Simulation summary

- C15H20N4 (C2/m): r2SCAN+rVV10 splitting of the top two valence bands 0.04 eV
- C₁₂H₁₈N₆O (C2/c, monoclinic): r2SCAN+rVV10 splitting of the top two valence bands 0.04 eV
- RaAl₂S₄ (Cccm, orthorhombic): r2SCAN+rVV10 splitting of the top two valence bands 0.00 eV
- scheelite-type lutetium vanadate (I4₁/a, tetragonal): DFT-r2SCAN splitting of the top two valence bands 0.00 eV